Simulation summary

Q: What does DD-PBE0 + transition-state theory with r2SCAN prefactors give for interstitial H in amorphous Ga2O3 (180-atom sample no. 3) (remark: a learned potential made the glass; the activation energy is too high, to judge by measurements)?
A: The base-10 logarithm of the defect diffusivity in cm²/s at 100 °C in the +1 charge state is -15.1, the base-10 logarithm of the defect diffusivity in cm²/s at 200 °C in the +1 charge state is -12.4, the base-10 logarithm of the defect diffusivity in cm²/s at 300 °C in the +1 charge state is -10.6 and the base-10 logarithm of the defect diffusivity in cm²/s at 400 °C in the +1 charge state is -9.4.

Task: estimate the HSE06 (relaxed in HSE06) + transition-state theory with r2SCAN prefactors result for interstitial hydrogen in amorphous indium silicon oxide (In:Si = 14:1) (realization no. 5 of the 152-atom cell) (remark: a learned potential made the glass; the activation energy is too high, to judge by measurements on In-Ga-Zn oxides).
Answer: base-10 logarithm of the defect diffusivity in cm²/s at 100 °C in the +1 charge state -19.4, base-10 logarithm of the defect diffusivity in cm²/s at 200 °C in the +1 charge state -15.6, base-10 logarithm of the defect diffusivity in cm²/s at 300 °C in the +1 charge state -13.2 and base-10 logarithm of the defect diffusivity in cm²/s at 400 °C in the +1 charge state -11.5